Calculated properties

InSbTe3 (R3m), +4.5% shear strain between [1-100] and [0001] / r²SCAN+D3(BJ) / ⟨d$_{NN}$⟩ 2.947 Å / smallest first-neighbour distance of indium 2.880 Å / longest In bond length in the first coordination shell 3.268 Å